Cl2 adsorbed on bare cubic TaN(100), distorted, coverage 0.65 per nm², reacted: split into 2 × Cl (on Ta), 1 Cl-Cl bond opened by r²SCAN+rVV10 (remark: the thin slab distorts; the surface is metastable, as it has a lower form) => shortest Cl-Ta bond length between adsorbate and surface 2.35 Å